An In atom (neighbours O at 2.05, 2.14, 2.17, 2.22 and 2.27 Å; nearest metal In at 3.22 Å; 4.26 Å from the defect) at an O vacancy (charge +1; the missing O was bonded to 3 In and 1 Ga; nearest metals In at 1.5 Å, In at 2.1 Å, In at 2.4 Å, Ga at 2.8 Å and In at 3.6 Å) in a-InGaZnO4 obtained at a quenching rate of 270 K ps⁻¹ was studied in HSE06 on r²SCAN geometries (remark: a learned potential made the glass; this form is never the stable one in HSE06), where its net s spin on the atom (in its PAW sphere) equals 0.006 electrons, its net p spin on the atom (in its PAW sphere) equals 0.003 electrons and its net d spin on the atom (in its PAW sphere) equals 0.001 electrons.